DFT results

formula, functional, remark, result
orthorhombic ScAlN2 (100) [wurtzite (11-20)] deposited on anosovite-type Ta3N5 (001), r2SCAN+rVV10, -, work of separation 2.49 J/m²; shortest distance across 1.92 Å; interface dipole -0.989 eV
cubic RhSi (100) deposited on cubic LaNi2 (100), r2SCAN+rVV10, -, work of separation 2.96 J/m²; shortest distance across 2.22 Å; contact potential 1.16 eV
"P63/mmc Zr3Al3C5(0001) on I-4 Ni3P(100), fit 2", r2SCAN+rVV10, -, work of separation 3.27 J/m²; shortest distance across 2.05 Å; contact potential -1.90 eV
triclinic In4Sn3O12 (100) deposited on rhombohedral CaCO3 (21-34), r2SCAN+rVV10, -, work of separation 1.35 J/m²; shortest distance across 2.21 Å; interface dipole 0.570 eV
RuAl (110) on top of Sc2O3 (110), r2SCAN+rVV10, this method failed a lab check: a work of adhesion's change between two substrates, work of separation 1.34 J/m²; work of adhesion (at most twice the metal's surface energy) 1.34 J/m²; contact angle 120 degrees
Pm-3m Sc3InN(100) on Fm-3m Au(100), r2SCAN+rVV10, -, work of separation 2.94 J/m²; shortest distance across 2.73 Å; contact potential -1.76 eV
orthorhombic NiGe (001) deposited on rhombohedral Y2C (10-14), r2SCAN+rVV10, -, work of separation 2.97 J/m²; shortest distance across 1.92 Å; contact potential 1.73 eV
orthorhombic PdGe (111) deposited on orthorhombic BaMgF4 (010), r2SCAN+rVV10, this method failed a lab check: work of separation, work of separation 0.479 J/m²
cubic BP (110) deposited on chalcopyrite AgInTe2 (110), r2SCAN+rVV10, -, work of separation 0.873 J/m²; shortest distance across 2.32 Å; interface dipole 0.762 eV
tetragonal CuAl2 (211) deposited on tetragonal Bi2O2Se (112), r2SCAN+rVV10, this method failed a lab check: work of separation, work of separation 1.63 J/m²
Fm-3m LiF(100) on P4/nmm BiOI(001), r2SCAN+rVV10, -, work of separation 0.216 J/m²; shortest distance across 3.16 Å; interface dipole 0.0518 eV
"hexagonal Ti2InN (0001) deposited on hexagonal Mg (10-10), fit 2", r2SCAN+rVV10, -, work of separation 2.98 J/m²; shortest distance across 2.98 Å; contact potential 1.25 eV